Calculated properties

r2SCAN with semicore states gives an In atom (bonded to 5 O at 2.11 to 2.27 Å) in amorphous phase of In-Ga-Zn-O with 3:2:1 cation stoichiometry (defect-free, melt-quenched sample 7) (remark: such values missed their lab check, which had only other elements; a learned potential made the glass) a ¹¹⁵In quadrupolar coupling constant C_Q of 204 MHz.
HSE06 on r2SCAN geometries predicts that an In atom (bonded to 6 O; 3.43 Å from the defect) at interstitial H (charge -1; as a hydroxyl; nearest metals In at 2.6 Å, In at 2.6 Å, In at 2.8 Å, In at 2.9 Å and In at 3.3 Å) in amorphous In-Ga oxide (In:Ga = 2:1) (remark: such values missed their lab check, which had only other elements; a learned potential made the glass; metals trap two of the electrons, and in HSE06 such forms are almost never as stable as charge +1) has a ¹¹⁵In quadrupolar coupling constant C_Q of 294 MHz.
r2SCAN with semicore states predicts that an In atom (bonded to 5 O at 2.06 to 2.31 Å) in amorphous In-Zn oxide (In:Zn = 1:1) (defect-free, quenched sample 5) (remark: such values missed their lab check, which had only other elements; a learned potential made the glass; the sign means little, as η is near 1) has a ¹¹⁵In quadrupolar coupling constant C_Q of 162 MHz.
r2SCAN with semicore states gives an In atom (bonded to 6 O at 2.09 to 2.61 Å) in amorphous InZnO_x (In/Zn = 5/1) (defect-free, melt-quenched sample 3) (remark: such values missed their lab check, which had only other elements; a learned potential made the glass) a ¹¹⁵In quadrupolar coupling constant C_Q of -261 MHz.